Within BEEF-vdW on rescaled rev-vdW-DF2 geometries, Ag in place of one Ta atom 3.3 Å below the N-terminated ε-TaN(10-11) surface (remark: the same calculation in rev-vdW-DF2 missed its lab check on pure metals) is found to have an E$_{f}$(Ag_Ta) with respect to solid Ag and Ta of 4.70 eV. Zr in place of one Si atom 2.3 Å below the Mo/Si-terminated tetragonal MoSi2(110) surface (Zr relaxes off the site) was studied in BEEF-vdW on rescaled rev-vdW-DF2 geometries (remark: the same calculation in rev-vdW-DF2 missed its lab check on pure metals; a host atom moved far off its site), where its E$_{f}$(Zr_Si) with respect to solid Zr and Si equals 1.47 eV and its E$_{seg}$ (vs. equivalent site 4.5 Å deep, negative when this site is preferred) equals -0.46 eV. Within r²SCAN+rVV10 on rescaled rev-vdW-DF2 geometries, Rh substituting for one Ti atom 1.0 Å beneath the Si-terminated (021) surface of C49-TiSi$_{2}$ (setting with a < c < b) (remark: the same calculation in rev-vdW-DF2 missed its lab check on pure metals; the real surface would probably be partly covered by its own adatoms) is found to have an E$_{f}$(Rh_Ti) with respect to solid Rh and Ti of 0.39 eV and an E$_{seg}$ (vs. equivalent site 4.5 Å deep, negative when this site is preferred) of -1.49 eV. Si/Ti-terminated TiSi(210) with one Ti atom 3.1 Å below the surface replaced by Ag (axes labelled so that b < c < a) was studied in r²SCAN+rVV10 on rescaled rev-vdW-DF2 geometries (remark: the same calculation in rev-vdW-DF2 missed its lab check on pure metals), where its E$_{f}$(Ag_Ti) with respect to solid Ag and Ti equals 3.27 eV and its E$_{seg}$ (vs. equivalent site 5.1 Å deep, negative when this site is preferred) equals -0.28 eV.